Computed values

[DFT-r2SCAN] HfTaW₂Si₂ [Fmm2, orthorhombic]: computed E_gap = 0.00 eV
[DFT (LDA)] SrZn₂AlSi (100) surface [I4mm, tetragonal], 10.6 Å thin film: near-Fermi-level density of states (DOS, window half-width ≈ 0.2 eV) = 0.315 states/eV per atom
[rev-vdW-DF2] Ta₂NbSi₃C₆ [P3m1, trigonal], N_C center (site 6 of 6), substituted fraction x = 1/24: near-Fermi-level density of states (DOS, window half-width ≈ 0.4 eV) = 0.175 states/eV per atom
[DFT-r2SCAN] GaAl₂B₂As₅ (112̄0) surface [R3m, rhombohedral], 3.8 Å thin film: mean nearest-neighbour (NN) spacing = 2.190 angstrom, z_max − z_min of the slab's atomic positions = 2.902 angstrom, minimum interatomic distance = 1.953 angstrom
[r2SCAN+D3(BJ)] TiSn₃S₆Se₂ [P3̄m1, trigonal], V_Sn[0] center (next to 3 S and 3 Se), 36 atoms per supercell: average outward displacement of the defect's nearest neighbors = -0.205 angstrom, maximum host-atom displacement = 2.687 angstrom
[DFT-r2SCAN] NiCuSn2 [P-3m1]: a = 4.019 angstrom, lattice parameter c = 5.063 angstrom, D_calc = 8.431 g/cm³, mean nearest-neighbour (NN) spacing = 2.568 angstrom, minimum interatomic distance = 2.532 angstrom
[PET-OMAD-S (machine-learned potential)] TaRe₃S₄Te₄ [R3m, rhombohedral], Sb_Ta center, substituted fraction x = 1/4: substitution energy = 3.08 eV
[PET-OMat-S (machine-learned potential)] Ni3Al [Pmmn]: cell volume per atom = 11.3 Å³/atom